DFT results

Q: What does PBEsol on HSE06 geometries give for Sb on Al's site in alpha-Al2O3 (R-3c) (charge -1, spin 1/2, about C3 symmetry, nucleus: O with 4 Al at 1.88 to 2.00 Å, 2.93 Å from the atom with the most spin, mean of 3 alike)?
A: The isotropic ¹⁷O hyperfine coupling a is -45.5 MHz, the axial ¹⁷O hyperfine coupling b (A∥ = a + 2b) is -4.80 MHz, the quadrupole coupling eQVzz/h of ¹⁷O is 2.15 MHz and the net spin on the atom (in its Voronoi cell) is 0.052 electrons.